DFT results

When O vacancy with 2 added H atoms near the amorphous SiO<sub>2</sub>/amorphous InGaZnO<sub>4</sub> interface (1.3 Å into the amorphous InGaZnO4 from interface 1) is calculated with HISS (remark: one site in one model; a lower structure may be missing; the passivant doesn't stay bonded at the defect; includes a wider rearrangement of the stack; an unsure charge correction; not checked against measurements), the binding energy against dissociation into 2 free H atoms (positive = bound), at E<sub>F</sub> = E<sub>V</sub> of amorphous InGaZnO<sub>4</sub> is 11.71 eV and the energy released on binding 2 free H atoms, for E<sub>F</sub> at mid-gap of amorphous InGaZnO<sub>4</sub> is 8.16 eV.